compound  system  functional  remark  result
InAlP$_{2}$(P-4m2):S_P 1.56%, 3.4×10²⁰ cm⁻³  ordered alloy, periodically repeated neutral dopants, lattice constants fixed at the undoped r2SCAN values, no SOC  r2SCAN meta-GGA  not checked against measurements  number of conduction-band electrons per donor 1
C interstitial near the amorphous HfO$_{2}$/amorphous InGaZn$_{4}$O$_{7}$ interface  1.1 Å into the amorphous InGaZn4O7 from interface 2, bonded to 3 O at charge +4, bonded to 1 In + 2 O at charge 0  HSE06 hybrid DFT  one site in one model; its depth differs with its charge  net spin magnetic moment in charge state +3 1 μB; distance from the C atom to its nearest bonded neighbor, O, in the +3 charge state 1.308 Å; atomic charge of C in the intrinsic atomic orbital basis, charge state +3 0.46 e; highest Hirshfeld atomic spin density, on C, q = +3 0.50 μB
adsorbate-free RuAl(110)  ordered monolayer of the alcohol C12H26O (R-OH → RO* + ½ H2, R = dodecyl), 1-molecule cell, 3.99 molecules/nm²  optB88-vdW on rev-vdW-DF2 geometries  not checked against measurements; r2SCAN+rVV10's magnetism here may be an artefact  grafting energy per molecule from the vapour onto the ungrafted surface (favourable when negative) -2.47 eV
amorphous In-Zn-O with In:Zn = 5:1  Zn atom (bonded to 3 O; to 4 O without the defect; 2.51 Å from the defect) at interstitial H (charge -1; as a hydroxyl; nearest metals Zn at 2.4 Å, Zn at 2.4 Å, Zn at 2.5 Å, In at 2.5 Å and In at 3.1 Å)  LAK on r2SCAN geometries  such values missed their lab check; a learned potential made the glass; metals trap two of the electrons, and in HSE06 such forms are almost never as stable as charge +1; includes a lasting rearrangement of the glass; the sign means little, as η is near 1  ⁶⁷Zn quadrupolar coupling constant C_Q 14.5 MHz
amorphous InGaZnO$_{4}$ with 6.9 OH/nm²  band of the scissor of SiH2 bonded to N and O (mixed with the C-C stretch of CH3 bonded to C; one mode per cell) at the reacting site before the step O-H* + O-SiH2(NEt2)* → (O)2SiH2* + HNEt2 (earlier: SiH2(NEt2)2 binds at O-H and loses NEt2 as HNEt2), cell area 1.2 nm²  r2SCAN+rVV10  such values missed their lab check in r2SCAN+rVV10; one small patch, and a learned potential made the glass  harmonic vibrational frequency 924 cm^-1
adsorbate-free β-Ga$_{2}$O$_{3}$(010)  C atom (bonded to H and 2 C, and to Ga of the surface) of intact adsorbed acetylacetone (enol), areal coverage of 0.73 per square nanometer  r2SCAN+rVV10  the surface is metastable, as it has a lower form; at best metastable, as a reacted form is lower; a bond of the surface opens  bond distance R(C–H) 1.09 Å; shortest C–C bond length 1.42 Å; longest C–C bond length 1.56 Å; C–Ga bond length to the surface 2.06 Å; perpendicular height above the outermost heavy atom of the adsorbate-free substrate 1.8 Å
cubic cadmium telluride  P atom occupying a Te lattice site next to an In atom occupying a Cd lattice site, charge state 0, C_3v symmetry  RPBE at r2SCAN's lattice  -  P–In bond length at the defect (64-site supercell, single k-point) 2.527 Å
amorphous In-Zn-O with In:Zn = 1:3  O atom (bonded to 2 In and 2 Zn; 3.87 Å from the defect) at interstitial H (charge +1; as a hydroxyl; nearest metals Zn at 2.2 Å, Zn at 2.5 Å, In at 2.7 Å, In at 2.8 Å and Zn at 2.8 Å)  r2SCAN meta-GGA  not checked against measurements; a learned potential made the glass; without the cell's charged background, about 0.2 eV higher per unit of positive charge; with the core hole its sign may differ  initial-state O 1s core-level binding energy shift relative to the O average in the defect-free film 0.51 eV; ΔE$_{B}$(O 1s, initial state) with respect to the same site in the defect-free cell 0.07 eV
SiO$_{2}$(101) surface (α-cristobalite) bearing 4.9 OH/nm² as single silanols  reaction O-Cu(acac)* + N2H4 → O-Cu(NHNH2)* + Hacac (co-reactant's ligand exchange; following O-H* + Cu(acac)2 → O-Cu(acac)* + Hacac; the grafted Cu is bonded to one O of the surface), 1.63 nm² surface cell  transition-state theory on rev-vdW-DF2//r2SCAN+rVV10  r2SCAN+rVV10 missed its lab check on barriers; the products lie above the transition state  log10 of the reaction rate per free site in s⁻¹ from the gas at 1 Torr and 300 °C 1.7; log10 of the reaction rate per free site in s⁻¹ from the gas at 1 Torr and 400 °C 1.7; base-10 logarithm of the rate constant (s⁻¹) at 100 °C, with the adsorbed state as the initial state -1.9; base-10 logarithm of the rate constant (s⁻¹) at 200 °C, with the adsorbed state as the initial state 1.3; base-10 logarithm of the rate constant (s⁻¹) at 300 °C, with the adsorbed state as the initial state 3.3; base-10 logarithm of the rate constant (s⁻¹) at 400 °C, with the adsorbed state as the initial state 4.8
ferroelectric Pca2_1 Hf$_{0.5}$Zr$_{0.5}$O$_{2}$(001) film sandwiched between Ti-terminated TiN(111) electrodes under short-circuit conditions  8 cation planes thick, ordered alloy, rock-salt TiN strained to fit the film, single domain, polarization counted from cubic fluorite, with Si in place of all the outermost cations at its top interface, at the top electrode  TASK on r2SCAN+rVV10 geometries  the same calculation in r2SCAN+rVV10 missed its lab check; an interface reacted; includes any change in the interface's bonding  n-type SBH difference between polarization states (away from minus toward the electrode) 1.22 eV
bare, unpassivated (001) surface of the monoclinic polymorph of HfO$_{2}$  O atom (bonded to C, and to 2 Hf of the surface) of intact adsorbed hexafluoroacetylacetone (enol), areal coverage of 0.95 per square nanometer  HSE06 ΔSCF on r2SCAN+rVV10 geometries  not checked against measurements; the surface is metastable, as it has a lower form; at best metastable, as a reacted form is lower; a bond of the surface opens  O 1s binding energy shift with respect to O bonded to C in Hhfac vapor -0.98 eV
Mg-Ti co-doped wurtzite GaN with 8.33% Mg and 8.33% Ti on the cation sites  ε = -2% (biaxial), (0001) film, Ga$_{40}$Mg$_{4}$Ti$_{4}$N$_{48}$ SQS supercell, collective wurtzite-to-wurtzite inversion via the layered-hexagonal geometry  r2SCAN+rVV10  -  cell volume per cation at the saddle point 21.94 Å³; c/a ratio at the saddle point 1.637; calculated band-gap energy (at the transition state) 2.27 eV
pristine GaN (10$\bar{1}$0) facet  surface Ga atom (bonded to 3 N, and to O of the adsorbate; level with the adsorbate-free surface's top heavy atom) beside intact adsorbed HCOOH, areal coverage of 1.01 per square nanometer  r2SCAN ΔSCF on r2SCAN+rVV10 geometries  its lab check passed, but had no case like this; at best metastable, as a reacted form is lower  Ga 2p3/2 relative binding energy (substrate line set to zero) 0.38 eV; initial-state Ga 2p3/2 chemical shift referenced to the substrate signal 0.03 eV; Ga 2p3/2 final-state shift vs. the substrate line 0.35 eV
(2×2)-O/Ru(0001), 0.25 ML in hcp hollow sites  band of the C-C stretch of CH bonded to two C and Pt (mixed with the bend of CH bonded to two C and Pt; the 2nd highest in wavenumber of 4 such; one mode per cell) at the reacting site after the step Pt(MeCp)Me3 → C9H15Pt* + H* (Pt(MeCp)Me3 dissociates at a C-H bond of the ring's methyl), cell area 1.0 nm²  r2SCAN+rVV10  the product may have lower forms  average interatomic distance in the bonds that stretch 1.422 Å; Cartesian interatomic force constant along the bond 28.4 eV/Å²; contrib. of named motion to band 67 %
CO adsorbed on hydroxylated monoclinic ZrO$_{2}$(001) with 7.5 × 10¹⁴ bridging OH per cm²  molecular adsorbate, areal density 0.93 nm⁻²  HSE06-D3//r2SCAN+rVV10  not checked against measurements  ΔE$_{ads}$ (negative means binding) -0.36 eV
bixbyite indium sesquioxide  vacancy on the In sublattice next to a Zn atom occupying an In lattice site, In sites: CN = 6 to O, d$_{avg}$ = 2.18 Å, and CN = 6 to O, d$_{avg}$ = 2.19 Å, M = 0 μB (q = -2), 1 μB (q = -3), metastable at q = -2  HISS  one charge is never the lowest (negative U); the pair isn't bound at some charges  ΔQ (-2/-3) 7.62 amu^½ Å; maximum atomic displacement between charge states -2 and -3 1.41 Å